Computed values

Formula & Space group & Case & Method & Remark & ⁶⁹Ga quadrupolar coupling constant C$_Q$ [MHz] & Site spin magnetisation (Voronoi-cell integration) [electrons] \\
\hline
GaN (gallium nitride) & - & substitutional Fe impurity at the Ga site complexed with a N self-interstitial (Fe$_{Ga}$–N$_{i}$), charge +1, spin 5/2, about C1 symmetry, nucleus: Ga with 4 N at 1.94 to 1.95 Å, 3.16 Å from the atom with the most spin & PBEsol on HSE06 geometries & a state with opposed spins is lower; not HSE06's ground state & -4.98 & 0.010 \\
beta-gallium oxide & C2/m & substitutional Ge impurity at the Ga site complexed with an O self-interstitial (Ge$_{Ga}$–O$_{i}$), charge 0, spin 1/2, on the Ga site with 4 O at a mean 1.84 Å, about C1 symmetry, nucleus: Ga with 4 O at 1.83 to 1.86 Å, 2.64 Å from the atom with the most spin & PBEsol on HSE06 geometries & this charge is never the stable one & 24.9 & -0.003 \\